Computed values

According to r2SCAN meta-GGA, F_C substitutional defect in the C core of a pure-edge Lomer dislocation in SiC [F-43m, #216] (Burgers vector 1/2⟨110⟩, line along ⟨110⟩, glide plane (001), core structure: 5/7 ring, one defect per 12.3 Å of line) (remark: this method missed its lab check in Si; may be much too strong, as the cell's other dislocations add to the shear; an electronic state is unsure; the crystal between the cell's cores is strongly sheared) has a segregation energy to the dislocation with EF at VBM + 0.34 eV, sign chosen so that positive means attraction of 1.58 eV and a segregation energy to the dislocation with EF at VBM + 1.66 eV, sign chosen so that positive means attraction of 2.77 eV.
According to binary-encounter-Bethe (BEB) theory on Hartree-Fock orbitals with an ωB97M-V threshold, gaseous BMe2(NC4H8) (name: dimethyl(pyrrolidino)borane) (remark: not checked against measurements) has a total ionisation cross section σ_ion for 10 eV electrons of 0.221 Å², a total ionisation cross section σ_ion for 12 eV electrons of 0.592 Å², a total ionisation cross section σ_ion for 15 eV electrons of 2.03 Å², a total ionisation cross section σ_ion for 20 eV electrons of 6.29 Å², a total ionisation cross section σ_ion for 30 eV electrons of 12.7 Å² and a total ionisation cross section σ_ion for 50 eV electrons of 18.3 Å².
According to B3LYP-D4/C-PCM with no outer waters, [CeF2(H2O)7]²⁺ in aqueous solution (tricapped trigonal prismatic, singlet) has a distance from the most positive H to its bonded O atom of 0.972 Å, a zero-point vibrational energy (ZPVE) of 455.7 kJ mol⁻¹ and a CN_Ce of 9.
According to HSE06 on r2SCAN geometries, an O atom (bonded to 2 Ga and 1 Zn; 3.61 Å from the defect) at an O vacancy with one H 2.3 Å away (charge -1; as H on metal; the missing O was bonded to 2 Ga and 1 Zn; the metals nearest to the vacant site are Zn at 1.2 Å, Ga at 1.7 Å, Ga at 2.5 Å, Ga at 3.0 Å and Ga at 3.1 Å) in amorphous Ga-Zn oxide (Ga:Zn = 2:1) (remark: such values missed their lab check; a learned potential made the glass; metals trap two of the electrons) has a ¹⁷O NMR quadrupolar coupling parameter C_Q of 5.30 MHz.
At the r2SCAN-D4//ωB97X-D3(BJ) level, gaseous NiH(GeH3)Cl2 (remark: spin-contaminated; a species has a lower, rearranged form) shows a spin-state energy of the triplet with respect to the singlet of 7.2 kJ mol⁻¹.
At the r2SCAN+rVV10 level, the band of the O-H stretch of weakly hydrogen-bonded OH bonded to Si (the higher in wavenumber of 2 such; 2 modes per cell) at the reacting site before the step O-H* + Mo(NtBu)2(NMe2)2 → O-Mo(NtBu)2(NMe2)* + HNMe2 on SiO2(101) (α-cristobalite, 4.9 single silanols/nm²) (1.6 nm² cell) shows a bond length averaged over the stretching bonds of 0.964 Å, a bond-projected interatomic force constant in Cartesian coordinates of 48.9 eV/Å² and a dHB(H···O) of 2.55 Å.
According to harmonic transition-state theory on rev-vdW-DF2, the reaction Ru(EtCp)2* + O* → Ru(cyclo[C(CHCH3)CHCHCHCH])(EtCp)* + OH* on Ru(10-11) (remark: this method missed its lab check on barriers; an adsorbate's ring lies on the surface, and has nearly left its metal; a lower path, on which other bonds change too, may exist; the barrier may be too low, as DFT didn't follow the whole path) has a log10 of the backward rate constant in site⁻¹ s⁻¹ at 300 °C and unit coverages of -20.1.
According to r2SCAN meta-GGA, a Zn atom (bonded to 4 O; 3.47 Å from the defect) at an O vacancy holding two H (charge 0; as two H on metals; the missing O was bonded to 1 Ga and 3 Zn; nearest metals Ga at 1.8 Å, Zn at 2.0 Å, Zn at 2.7 Å, Zn at 2.8 Å and Zn at 3.1 Å) in amorphous Ga-Zn-O with Ga:Zn = 1:5 (remark: not checked against measurements; a learned potential made the glass; with the core hole its sign may differ) has an initial-state contribution to the Zn 1s binding energy shift from the average over Zn atoms in the defect-free film of 0.03 eV and an initial-state contribution to the Zn 1s binding energy shift, referenced to the same atom with no defect present of -0.15 eV.
According to DFT (PBEsol), Lu/F co-substituted anatase TiO2 with 1 Lu on the Ti sublattice and 1 F on the O sublattice per 16 f.u. (lowest arrangement found, stress-free, space group Pm, the ideal anatase cell's axes a ≤ b) (remark: not checked against measurements; functionals disagree on whether it's polar; the cell is polar, so this may be a frozen ferroelectric's response; includes local shifts around the defects) has a polarization P from ionic displacements and formal charges of 1.9 μC/cm2.
At the ωB97X-D3(BJ) level, the product complex of the gas-phase ligand exchange PtF6 + SiH3N(CH3)2 → Pt(N(CH3)2)F5 + SiH3F (triplet) shows an entropy relative to the separated reactants at 298 K and 1 bar of -118.3 J/(mol K), a Hirshfeld charge of the first reactant fragment of -0.52 e and an integrated spin density on the atoms of reactant 1 of 1.05.
According to r2SCAN+rVV10, the 2H polytype of MoSe2 (P63/mmc) with oxygen replacing 6.25% of the selenium (2.0×10²¹ dopant atoms per cm³) (bulk layered crystal, periodic array of neutral dopants, at the undoped r2SCAN+rVV10 lattice, site symmetry 3m) (remark: not checked against measurements) has an average O nearest-neighbor distance of 2.083 Å, a displacement Δr of O relative to the host lattice site of 0.61 Å and an average first-shell distance around the replaced atom in the undoped lattice of 2.530 Å.
At the HSE06 on r2SCAN geometries level, a Ga atom (bonded to 4 O; 3.56 Å from the defect) at interstitial H (charge -1; as a hydroxyl; nearest metals Ga at 2.4 Å, Ga at 2.6 Å, Ga at 2.6 Å, Ga at 2.7 Å and Ga at 2.8 Å) in amorphous-phase Ga2O3 (remark: such values missed their lab check; a learned potential made the glass; metals trap two of the electrons; includes a lasting rearrangement of the glass) shows a C_Q(⁷¹Ga) of 5.2 MHz.
At the HSE06 hybrid DFT level, a Si dangling bond (backed by two Si and one Ge, a model of the Pb1 centre) near the interface of SiO2 on Si0.75Ge0.25(001) strained to the silicon lattice (1.0 Å into the Si0.75Ge0.25 from interface 1, total charge -1, reaction: Si-H → H in one of that atom's back bonds) (remark: one path at one site in one model; a carrier stays in the bands, so the reacting atoms have another charge; this method missed its lab check) shows an activation barrier in the forward direction of 1.97 eV, a reverse barrier of 0.05 eV and a total-energy change from initial to final state of 1.91 eV.
At the HSE06 ΔSCF on r2SCAN geometries level, an In atom (with a share of the trapped electrons; neighbours O at 2.11, 2.15 and 2.17 Å; nearest metal Zn at 2.52 Å; 1.65 Å from the defect) at an O vacancy with one H 3.5 Å away (charge -1; as H on metal; the missing O was bonded to 1 In and 3 Zn; the metals nearest to the vacant site are In at 1.6 Å, Zn at 1.9 Å, Zn at 2.6 Å, Zn at 2.6 Å and Zn at 3.0 Å) in amorphous In-Zn-O with In:Zn = 1:5 (remark: not checked against measurements; a learned potential made the glass; metals trap two of the electrons, and in HSE06 such forms are almost never as stable as charge +1; includes a lasting rearrangement of the glass; without the cell's charged background, about 0.2 eV higher per unit of positive charge) shows a ΔEB(In 3d) with respect to the pristine-film In average of -0.26 eV.
At the r2SCAN ΔSCF on r2SCAN+rVV10 geometries level, an N atom (bonded to 2 C and Ta, and to Ta of the surface; N-C 1.47 Å, N-Ta 2.49 Å, N-surface Ta 2.23 Å) of intact adsorbed Ta(NMe2)5 on distorted, bare (100) slab of cubic TaN (coverage 0.65 per nm²) (remark: its lab check passed, but had no case like this; the thin slab distorts; the surface is metastable, as it has a lower form; partly dissociated, with a bond stretched by over 18%; the slab is probably too thin, so it may be 0.4 eV off) shows a N 1s core-level binding energy relative to EF (calibrated against one experimental peak) of 398.88 eV, an EB(N 1s) − EB(substrate N 1s) of 0.46 eV, an initial-state contribution to the N 1s core-level shift relative to the substrate peak of -0.74 eV and a final-state relaxation term in BE(N 1s) − BE(substrate N 1s) of 1.20 eV.
According to r2SCAN+rVV10//rev-vdW-DF2, Al(CH3)3(ads) on Mo(110) precovered with cyclopentadienyl (Cp) groups at 2.3 per nm² (1.75 nm² cell) (remark: the same calculation in rev-vdW-DF2 missed its lab check on clean surfaces; an adsorbed state may be short-lived; it may split as it lands) has an Ead (negative = bound) of -1.91 eV.
At the DD-RSH-CAM level, O-site Br in ordered Hf0.5Zr0.5O2 [P-1, #2] (an ordered alloy, on the 2i site with 1 Hf + 2 Zr + 1 O neighbours at a mean 2.20 Å) (remark: a lower state may be missing; a further charge may be stable; this method missed its lab check) shows a most positive thermodynamically stable charge state of 3 e.
According to r2SCAN meta-GGA, an O atom (bonded to 4 In; 3.94 Å from the defect) at interstitial H (charge +1; as a hydroxyl; nearest metals In at 2.5 Å, In at 2.6 Å, In at 2.7 Å, In at 2.8 Å and Zn at 2.9 Å) in amorphous In-Zn-O with In:Zn = 5:1 (remark: such values missed their lab check; a learned potential made the glass) has a ¹⁷O NMR quadrupolar coupling parameter C_Q of 2.42 MHz and an EFG tensor asymmetry of 0.34.
At the rev-vdW-DF2 with HSE06 band edges level, Li-site Mn in trigonal LiNbO3 (with the pure elements as reservoirs) (remark: not checked against measurements) shows an energy of defect formation with the Fermi level at the gap centre of -0.14 eV and a stable charge state q at midgap EF of 3 e.
According to G0W0@ωB97X-D3(BJ)//ωB97X-D3(BJ), gaseous Ir(C5Me5) (name: (pentamethylcyclopentadienyl)iridium) (remark: not checked against measurements; a ground state's spin is unsure) has a negative of the energy of occupied level 25 relative to vacuum, counted from the highest, degenerate levels grouped of 24.4 eV and a negative of the energy of occupied level 26 relative to vacuum, counted from the highest, degenerate levels grouped of 27.1 eV.
At the r2SCAN on HSE06 geometries level, Al on La's site next to Ge on La's site in hexagonal La2O3 [P-3m1] (charge 0, spin 1/2, about C1 symmetry, nucleus: O with 5 La at 2.46 to 2.87 Å, 2.96 Å from the atom with the most spin) (remark: this charge is never the stable one; in a test radical the isotropic part was over 25% off the all-electron value) shows a ¹⁷O hyperfine coupling (Axx + Ayy + Azz)/3 of -21.1 MHz and a uniaxial hyperfine constant b of the oxygen-17 nucleus (A∥ = a + 2b) of -8.18 MHz.
At the rev-vdW-DF2 level, SiH2Cl2 on the clean W-terminated WC(0001) surface (coverage 1.14 per nm², reacted: split into SiH2 (on W) and 2 × Cl (on W), 2 Si-Cl bonds opened) (remark: the same calculation in r2SCAN+rVV10 missed its lab check; other products may be lower) shows a reactive chemisorption energy, gas-phase reference (negative = exothermic) of -4.43 eV.
At the PBEsol on rescaled r2SCAN geometries level, Br trapped at a vacancy of Sc in Al3Sc [Pm-3m] (Br next to 12 Al, including the vacancy's formation, Br taken from Br2 gas, removed Sc referred to the pure element) (remark: not checked against measurements) shows a solution energy E_sol excluding zero-point energy of 3.62 eV and a solution energy E_sol with r²SCAN ZPE of 3.63 eV.
According to PBEsol ΔSCF on HSE06 geometries, an N atom (bonded to 1 Si at 1.87 Å, 1 Al at 1.90 Å and 2 Ga at 1.96 to 1.98 Å; 0.0 Å from the defect's centre; 0.7 Å into the Al0.25Ga0.75N from the interface at the N face (000-1) of Al0.25Ga0.75N) at an N dangling bond (backed by two Ga and one Al) (charge -1; 0.7 Å into the Al0.25Ga0.75N from the interface at the N face (000-1) of Al0.25Ga0.75N) in a stack of Si3N4/Al0.25Ga0.75N structure with polar interfaces (remark: atoms' shifts narrowly missed their lab check; one small model of the interface; the defect has rebonded away from its first site) has a N 1s core-level shift relative to the same atom in the defect-free structure of -0.76 eV, an initial-state contribution to the N 1s core-level shift relative to the same atom without the defect of -0.43 eV and a final-state (screening) contribution to the N 1s binding energy shift relative to the same atom in the defect-free structure of -0.33 eV.
At the r2SCAN+rVV10 level, an N atom (bonded to N and O, and to Co of the surface) of intact adsorbed N2O on bare Co(0001) (coverage 1.19 per nm²) (remark: at best metastable, as a reacted form is lower) shows a bond length d(N-N) of 1.30 Å, a d(N–O) of 1.37 Å, a bond length between adsorbate N and surface Co of 2.09 Å and a vertical position with respect to the top non-H surface atom prior to adsorption of 2.0 Å.
According to DD-RSH-CAM, Ta on Sb's site in stibnite Sb2S3 [Pnma] (on the 4c site with 5 S neighbours at a mean 2.70 Å) (remark: a lower state may be missing) has a 300 K emission peak width (FWHM) for capture of a VBM hole by the +1 charge state of 0.32 eV.
According to r2SCAN meta-GGA, an O atom (bonded to 1 In, 1 Ga and 1 Zn; 3.59 Å from the defect) at an O vacancy with one H 2.7 Å away (charge -1; as H on metal; the missing O was bonded to 4 In; the metals nearest to the vacant site are In at 1.9 Å, In at 2.3 Å, In at 2.6 Å, In at 2.7 Å and In at 2.8 Å) in amorphous indium gallium zinc oxide with an atomic ratio of In:Ga:Zn = 3:1:1 (remark: such values missed their lab check; a learned potential made the glass; it may ionize in a larger cell; metals trap two of the electrons, and in HSE06 such forms are almost never as stable as charge +1) has a ¹⁷O NMR quadrupolar coupling parameter C_Q of 5.38 MHz and an EFG tensor asymmetry of 0.33.
At the ωB97X-D3(BJ) level, the gas-phase addition W((CH3)3CN)2(N(CH3)2)2 + NH3 → W((CH3)3CNH)((CH3)3CN)(N(CH3)2)2(NH2) shows a Hirshfeld partial charge on W in the reaction product of 0.68 e.
At the DD-r2SCAN + one-dimensional multiphonon theory with HSE06 coupling level, Be on Al's site in wurtzite AlN [P63mc] (net spin 1 μB at charge 0 and 0 μB at charge -1) (remark: from an extrapolated curve; near or past the s-wave limit, so it only shows fast capture; such values missed their lab check badly, and real capture can be far faster) shows a direct NMP hole capture cross section, 300 K, charge state -1 of 1.3e-12 cm².
According to r2SCAN meta-GGA, an O atom (bonded to 2 In and 1 Ga; 3.51 Å from the defect) at an O vacancy with one H 2.1 Å away (charge -1; as H on metal; the missing O was bonded to 1 Ga and 2 Zn; the metals nearest to the vacant site are Zn at 1.4 Å, Ga at 1.6 Å, Zn at 2.8 Å, Zn at 3.4 Å and Zn at 3.6 Å) in amorphous InGaZnO4 (remark: not checked against measurements; a learned potential made the glass; metals trap two of the electrons, and in HSE06 such forms are almost never as stable as charge +1; without the cell's charged background, about 0.2 eV higher per unit of positive charge; with the core hole its sign may differ) has an initial-state contribution to the O 1s binding energy shift from the average over O atoms in the defect-free film of 0.06 eV and an initial-state contribution to the O 1s binding energy shift, referenced to the same atom with no defect present of -0.02 eV.
At the RPBE ΔSCF on r2SCAN+rVV10 geometries level, a surface Al atom (bonded to 6 Ru and 3 Al, and to 2 C of the adsorbate; 0.2 Å below the adsorbate-free surface's top heavy atom) beside intact adsorbed RuCp2 on bare RuAl(110) surface (coverage 1.00 per nm²) (remark: its lab check passed, but had no case like this; partly dissociated, with a bond stretched by over 18%; its calibration, in a metal, may not carry over; at best metastable, as a reacted form is lower) shows an Al 2p3/2 core-level binding energy relative to EF (calibrated against one experimental peak) of 72.07 eV.
According to HSE06 hybrid DFT, a complex of O at a substitutional site and Sn at a substitutional site in diamond (C) (charge -1, spin 1/2, about C1 symmetry, nucleus: C with 1 O at 1.30 Å and 3 C at 1.50 to 1.55 Å, 3.06 Å from the atom with the most spin) has a ¹³C Fermi contact term a of 28.8 MHz, a dipolar part of the ¹³C hyperfine interaction, (A∥ − A_iso)/2 of 5.30 MHz, a spin density integrated over the atom's Voronoi cell of 0.035 electrons, a s-projected spin magnetization within the atom's PAW sphere of 0.004 electrons and a Np↑ − Np↓ in the atom's PAW sphere of 0.024 electrons.